First-principles data

## Ti2Ge3O10 [P-421m]
r2SCAN results
E$_{form}$: -2.39 eV atom⁻¹